formula; space group; functional; calculated density [g cm⁻³]; formation energy ΔEcp relative to the most competing phases [meV atom⁻¹]; cohesive energy per atom [eV per atom]
tetragonal Mg2ZrO4; P-4m2; DFT (r2SCAN); 4.21; 58; 6.17